We ran GGA-PBEsol on the carbon-containing 70° asymmetric GB with boundary planes (10 -6 -4 1) and (8 -6 -2 -9) in hcp ruthenium (lowest arrangement found, 1.99 solute atoms per nm²) (remark: not checked against measurements; the solute changed the boundary's structure; a lower structure may exist) and found that its per-solute average segregation energy vs. the ground-state site in bulk Ru, negative if bound is -1.62 eV.